Formula & Space group & Theory & Result \\
\hline
Ti2Cr4Si5 & Ibam & r²SCAN & stiffness matrix element C11 352 GPa; stiffness matrix element C12 99.1 GPa; stiffness matrix element C13 36.4 GPa; stiffness matrix element C22 363 GPa; stiffness matrix element C23 50.7 GPa; stiffness matrix element C33 358 GPa \\
orthorhombic La2Ru3 & Cmce & r²SCAN & La-5d N(EF) per eV per La atom 0.25; La-4f N(EF) per eV per La atom 0.028; Ru-4d N(EF) per eV per Ru atom 0.50 \\
orthorhombic YRhIr2B2 & Cmmm & r²SCAN & density of states at the Fermi level 0.32 per eV per atom \\
orthorhombic BaLaAgSi3 & Fmmm & r²SCAN & average volume of barium atoms by Bader partitioning 26.1 Å^3; average volume of lanthanum atoms by Bader partitioning 24.4 Å^3; average volume of silver atoms by Bader partitioning 24.6 Å^3; average volume of silicon atoms by Bader partitioning 23.8 Å^3 \\
tetragonal Sc5RuAg4 & P4/mmm & r²SCAN & density of states at the Fermi level 0.63 per eV per atom \\
orthorhombic La4Au3Al & Pmm2 & r²SCAN & average volume of lanthanum atoms by Bader partitioning 24.9 Å^3; average volume of gold atoms by Bader partitioning 32.4 Å^3; average volume of aluminum atoms by Bader partitioning 27.9 Å^3 \\
cubic Ra2BiScO6 & Fm-3m & HSE & calculated energy gap 3.1 eV \\
Y2RuIn3 & P63/mmc & r²SCAN & calculated energy gap 0.0 eV \\